Calculations on Cu2ScLuO2Se2 in P4mm with PBEsol+U+D3(BJ)-ATM (remark: doubtful) yield a hole eff. mass (directional harmonic avg.) of 0.442 mₑ.
With r2SCAN, we obtain for Cs3KAg2P2 in Pm a hole eff. mass (directional harmonic avg.) of 1.731 mₑ.
With HSE06, we obtain for GaHg2AgSe3S in Cm a hole eff. mass (directional harmonic avg.) of 0.220 mₑ and an E_mix (ref. AgHg2GaSe4 and AgHg2GaS4, both I-42m) of 2.833 meV/atom.
With MGGAC, we obtain for ordered Cs0.5Rb0.5Se in Pmc21 a hole eff. mass (directional harmonic avg.) of 1.002 mₑ.
Calculations on Sn2AlNaO6 in R3 with r2SCAN yield a hole eff. mass (directional harmonic avg.) of 3.137 mₑ and a maximum zone-centre phonon frequency ω_max of the modelled cell of 747.0 cm⁻¹.
Calculations on strontium metaniobate in C2/m with SOGGA (remark: doubtful) yield a hole eff. mass (directional harmonic avg.) of 1.213 mₑ.
Calculations on Al2GeSe in I-42d with rSCAN yield a hole eff. mass (directional harmonic avg.) of 0.528 mₑ.
Calculations on AgNa2Br3 in Immm with r2SCAN (remark: doubtful) yield a hole eff. mass (directional harmonic avg.) of 1.335 mₑ.
With PBEsol, we obtain for GaCuBeS3 in Cm (remark: doubtful) a hole eff. mass (directional harmonic avg.) of 1.042 mₑ.
Calculations on InTlLi2I4 in P2/m with GAM yield a hole eff. mass (directional harmonic avg.) of 0.509 mₑ.
Calculations on Al2STe2 in Imm2 with PBEsol yield a hole eff. mass (directional harmonic avg.) of 0.493 mₑ, a polycrystalline shear modulus in the Voigt-Reuss-Hill approximation of 17.25 GPa, a polycrystalline Young's modulus (Hill) of 42.14 GPa, a Poisson's ratio (Voigt–Reuss–Hill average) of 0.222 and a polycrystalline longitudinal elastic wave velocity vl of 3.470 km/s.
With PBEsol+U, we obtain for BVO4 in I41/amd a hole eff. mass (directional harmonic avg.) of 1.771 mₑ.
Calculations on Ba2SrMgZn2Se6 in C2/m with PBEsol yield a hole eff. mass (directional harmonic avg.) of 0.515 mₑ, a polycrystalline shear modulus in the Voigt-Reuss-Hill approximation of 20.84 GPa, a polycrystalline Young's modulus (Hill) of 51.26 GPa, a Poisson's ratio (Voigt–Reuss–Hill average) of 0.230 and a polycrystalline longitudinal elastic wave velocity vl of 3.402 km/s.
With PBEsol, we obtain for TlBa2NaI6 in R3 (remark: doubtful) a hole eff. mass (directional harmonic avg.) of 3.918 mₑ.
Calculations on ZrSr2Ba4O8 in I4/mmm with r2SCAN+D3(BJ) (remark: doubtful) yield a hole eff. mass (directional harmonic avg.) of 0.929 mₑ.
With r2SCAN, we obtain for RhCdTlI6 in P312 a hole eff. mass (directional harmonic avg.) of 0.951 mₑ.